DFT results

We ran rVV10 on SnZn3Se2Te2 (R3m) and found that its formation energy per atom is -0.32 eV per atom.